compound & system & method & remark & result \\
\hline
a-Si3N4 with an areal density of 4.3 per nm² for NH2 and 4.3 per nm² for NH & reaction [C2H2N3]* + Ru(tmm)(CO)3 → [C2H2N3]Ru(tmm)(CO)2* + CO (Ru(tmm)(CO)3 = tricarbonyl(trimethylenemethane)ruthenium) at a full inhibitor layer of 1,2,4-triazole (bound by triazole + NH2* → C2H2N3* + NH3; 3.4 per nm²), less one molecule per cell,, 1.16 nm² cell & optB88-vdW//r2SCAN+rVV10 & not checked against measurements; its edge-sharing tetrahedra may be unusually reactive; one patch of a glass that a learned potential made; the separated products may be too high; the slab has a lower form & reaction energy from the separated reactants to the separated products 0.25 eV \\
C2H4* → CH2CH* + H* on Pt(111) & - & rev-vdW-DF2 & not checked against measurements & reaction energy for separately adsorbed reactants and products 0.05 eV \\
Si(100)-(2×1):Cl with one Cl per dimer atom & reaction Cl* + MoO2Cl2 → MoO2Cl3* (bound by one of its O in the place of that Cl), 1.18 nm² cell & rev-vdW-DF2//r2SCAN+rVV10 & not checked against measurements & reaction energy before product desorption, relative to the separated reactants -0.28 eV \\
hydrogenated amorphous SiCN with 39 atomic percent hydrogen (simulated as Si36N22C28H54) & reaction Si-H + H2 → Si-H + H2 of one molecule with one Si-H bond, lowest found in a search over such bonds & r2SCAN on r2SCAN+rVV10 geometries & the same calculation in r2SCAN+rVV10 missed its lab check on reaction energies; the glass is a bond-switching model; an exchange, so it measures only a rearrangement of the glass & energy of reaction (referenced to the free gas and pristine glass, with the byproduct desorbed to the gas phase, negative when favorable) -0.39 eV \\